Calculated properties

Compound & Symmetry & Case & Method & Average DOS within approximately ±0.2 eV of the Fermi level [states/eV per atom] & Spin polarisation near the Fermi level [%] & Largest local spin magnetic moment μ$_{spin}$ [Bohr magnetons] \\
\hline
rhombohedral CoAl$_3$ intermetallic & R$\bar{3}$m, rhombohedral & (11$\bar{2}$0) surface plane, 7.0 Å slab & DFT (LDA) & 0.750 & -35.68 & 0.988 \\